| crystal | symmetry | system | functional | lowest Γ-point phonon frequency excluding acoustic modes (imaginary reported as negative) [cm⁻¹] |
|---|---|---|---|---|
| Cs2TlBiF6 | Fm-3m | - | PET-OMat-S (machine-learned potential) | -69.83 |
| LiSrAlF6 | P312 | on the lattice of LiCaAlF6 | PBEsol | 42.89 |
| In2PAs | P-4m2 | +1.5% uniaxial strain along [001] | PET-OMat-S (machine-learned potential) | 59.76 |
| KSrZrNbO₆ | F4̄3m | - | SevenNet-l3i5 (machine-learned potential) | -103.0 |
| Ta₃CrC₂ | P6₃/mmc | - | MACE-MPA-0 (machine-learned potential) | 36.02 |
| ordered ZnS₀.₅Se₀.₅ | P4̄m2 | - | PBE | 79.26 |
| CdHg₃STe₃ | Pmm2 | - | Stillinger-Weber (force field) | 42.10 |
| ordered CdSe₀.₅Te₀.₅ | P3m1 | +3% biaxial strain in the (0001) plane, other dimensions held | PBE | 33.60 |
| WAl₃N₄ | P6̄m2 | - | MACE-MPA-0 (machine-learned potential) | 42.45 |
| Al4P3As | I-42m | - | rSCAN | 137.0 |
| ordered Sn₀.₁Ge₀.₉ | Imm2 | - | PET-OMat-S (machine-learned potential) | 50.46 |
| ordered Mg₀.₅Zn₀.₅O | P3m1 | +2.4% biaxial strain in the (0001) plane | RPBE | 154.0 |